With ωB97M-V//r2SCAN+rVV10, we obtain for the reaction Mn* + Cl* + CH4(g) → Mn(CH3)* + HCl(g) at a top Mn atom (originally bonded to 5 Cl) on MnCl2(10-14) facet (1.58 nm^2 surface supercell) (remark: not checked against measurements) a reaction energy of ligand uptake of 2.66 eV. Calculations on a Ga atom (bonded to 4 O; to 5 O without the defect; 2.46 Å from the defect) at an O vacancy (charge +2; the missing O was bonded to 1 In, 2 Ga and 1 Zn; nearest metals In at 2.4 Å, Ga at 2.5 Å, Zn at 2.5 Å, Ga at 2.7 Å and Ga at 3.3 Å) in low-density a-InGaZnO4 model with ρ = 5.53 g·cm⁻³ with HSE06 on r2SCAN geometries (remark: such values missed their lab check; a learned potential made the glass) yield a ⁷¹Ga quadrupole coupling C_Q (eQV_zz/h) of 9.9 MHz. Calculations on the gas-phase ion-pair formation e⁻ + GeF(OH)2 → GeF(OH)⁺ + OH⁻ + e⁻ with PBE0-D3(BJ)//ωB97X-D3(BJ) (remark: not checked against measurements) yield a reaction threshold energy from thermochemistry at 0 K of 10.87 eV. Calculations on substitutional W on the Si site in TiSi2 (Fddd, orthorhombic) with r2SCAN (remark: not checked against measurements) yield a heat of solution of tungsten (references: bulk W and bulk Si) of 1.97 eV. Calculations on substitutional Be on the C site in 4H-SiC (at a cubic (k) C lattice site, total spin moment 0 μB in the +4 charge state and 1 μB in the +3 charge state) with HISS (remark: it has rearranged away from the named sites; an unsure charge correction; such barriers missed their lab check, and real ones can be far lower) yield a Marcus-theory energy barrier to electron capture, initial charge +4 of 1.95 eV, a height of the crossing point above the initial-state minimum in the configuration coordinate diagram, hole capture at q = +3 of 0.13 eV and a Marcus barrier height for hole trapping at the defect with charge +3 of 0.12 eV. Calculations on Cr adatom on a free-standing 1T-PtSe2 monolayer with a nearest-neighbour Se divacancy across the layer, one vacancy in the top and one in the bottom face with RPBE on r2SCAN+rVV10 geometries (remark: the same calculation in r2SCAN+rVV10 missed its lab check; may not be converged) yield an E_TS (through-sheet penetration, free atom = 0) of -2.52 eV and an energy relative to an adatom on the pristine sheet at the transition state for passing through of -1.40 eV. With r2SCAN, we obtain for monoclinic (P21/c) Hf0.5Zr0.5O2 with C on 3.12% of the cation sites (stress-free, one quasi-random Zr16Hf15CO64 cell) (remark: not checked against measurements) a one third of the trace of the optical dielectric tensor of 4.62. With B3LYP-D4/C-PCM, we obtain for the aqueous oxidation of the Ge-Ge bond of Ge(GeH3)(OH)2-GeH3 (a cluster model of germanium) by ClO⁻ (3 further explicit waters, etchant at 1 mol/L, multistep oxidation) (remark: this method missed its lab check; ωB97M-V's barriers for Ge and SiGe are far above those from measured etch rates) a Gibbs free energy rise ΔG (25 °C, between the two barrier-defining points of ωB97M-V) of 64.0 kJ mol⁻¹. With HSE06, we obtain for P at an interstitial site in 2H-WS2 (remark: a lower state may be missing; this method missed its lab check on levels) an emission linewidth at 300 K for electron capture by the 0 charge state of 0.16 eV. With TASK on r2SCAN geometries, we obtain for SiGe (F-43m) with Tl on 6.25% of the Si sites (1.5×10²¹ cm⁻³) (ordered alloy, periodic array of neutral dopants, at the undoped r2SCAN lattice, no spin-orbit coupling) (remark: not checked against measurements) a conduction valley offset ΔE_L from the band edge (undoped host) of 0.541 eV and a shift of the L-point conduction band valley relative to E_C after doping of 0.020 eV. With ωB97M-V//ωB97X-D3(BJ), we obtain for the gas-phase dissociative electron attachment e⁻ + CClBrI2 → CClI2⁻ + Br (remark: not checked against measurements) a reaction threshold energy from thermochemistry at 0 K of -0.11 eV. Calculations on RhCl3 + SiH4 → RhH(SiH3)Cl3 (gas phase, oxidative addition) with transition-state theory with Eckart tunneling on ωB97M-V//ωB97X-D3(BJ) (remark: this method missed its lab check on rates; a ground state's spin is unsure; overstated, as the saddle lies below the reactants; may be far slower at low pressure) yield a log10 k at 100 °C (high-pressure limit, k in cm³ molecule⁻¹ s⁻¹) of -9.4, a log10 k at 200 °C (high-pressure limit, k in cm³ molecule⁻¹ s⁻¹) of -9.7, a log10 k at 300 °C (high-pressure limit, k in cm³ molecule⁻¹ s⁻¹) of -10.1 and a log10 k at 400 °C (high-pressure limit, k in cm³ molecule⁻¹ s⁻¹) of -10.5.